[r2SCAN+rVV10] HfO₂ in the tetragonal P42/nmc phase with 6.25% aluminum and 6.25% phosphorus substitution on the cation sublattice, stress-free, one quasi-random Hf28Al2P2O64 cell (remark: this method missed its lab check; the tetragonal cell is distorted, and is tetragonal only on average): energy relative to the m-phase = -41.3 meV per formula unit